- PtAuB2 (F222): PBEsol (remark: doubtful: the cell and its end members may not have kept one structure) energy relative to the composition-weighted average of PtB and AuB in their I4/mmm forms 69.12 meV atom⁻¹